PdPtZn in I4mm, No. 107 by r²SCAN => unscreened Drude ħω_p 7.08 eV, unscreened plasma energy (minimum over polarisation directions) 6.54 eV, localized surface plasmon resonance quality factor −ε1/ε2 at 633 nm 0.48, absorptance averaged over the solar spectrum in the opaque limit 32 %, visible light transmittance of a 10 nm film 29 %, hyperbolic window width 0.00 eV